Calculated properties

| compound | system | functional | remark | length of the shortest adsorbate-to-surface Si-Hf bond [Å] | length of the shortest adsorbate-to-surface H-Hf bond [Å] | largest change in d(Si–H) from the free to the adsorbed molecule [Å] | largest change in d(Si–C) from the free to the adsorbed molecule [Å] |
|---|---|---|---|---|---|---|---|
| SiHMe3 adsorbed on bare monoclinic HfO2(001) | coverage 0.95 per nm², intact | r2SCAN+rVV10 | the surface is metastable, as it has a lower form; at best metastable, as a reacted form is lower in r2SCAN+rVV10 | 3.25 | 2.14 | 0.048 | -0.015 |